Calculated properties

formula  space group  case  method  remark  result
strontium scandium phosphide (Sr3ScP3)  P21/c  P_{i} defect  r2SCAN+rVV10 with HSE06 band edges  further charges may be stable  unpaired electron count at charge +4 1; unpaired electron count at charge +3 0.00; unpaired electron count at charge +1 0.00; unpaired electron count at charge -1 0.00
TiGeO4  Cmmm  Cl on O's site, site 4h at 0.2 0 0.5  r2SCAN with HSE06 band edges  further charges may be stable  unpaired electron count at charge +1 0.00; unpaired electron count at charge 0 1
scandium niobium oxide (Sc11Nb3O24)  P1  Fe_{Sc} defect, on the 1a site, fractional coordinates 0.53, 0.28, 0.18  r2SCAN with HSE06 band edges  further charges may be stable  unpaired electron count at charge +2 3; unpaired electron count at charge +1 4; unpaired electron count at charge 0 5; unpaired electron count at charge -1 4; unpaired electron count at charge -2 3
boron subphosphide  R-3m  Ge_{P} defect  r2SCAN with HSE06 band edges  -  unpaired electron count at charge 0 1; unpaired electron count at charge -1 0.00